Ti3Sn (Cmcm)
functional: DFT-r2SCAN
density of states within about 0.2 eV of the Fermi level: 0.883 states/eV per atom